DFT results

crystal	symmetry	case	method	remark	result
C8H6Se2	P2_1/c, No. 14	keeping the C8H6S2 lattice	HSE06+D3(BJ)	without LO-TO splitting	highest phonon wavenumber at q = 0 (without LO–TO splitting) 3276 1/cm
Sr3Sc2O6 (strontium scandium oxide)	I4/mmm, No. 139	-	r2SCAN	-	CBM effective mass 1.31 m₀